Computed values

Si on Ti's site in a stack of monoclinic HfO2(010) between TiN(001) electrodes with 7.5 more O per nm², at interface 1 in the electrode's terminating plane, bound to 5 N + 1 O, defect density 9.4×10¹³ per cm²
functional: PBEsol
remark: one site in one model
Bader charge of the Si atom: 3.03 e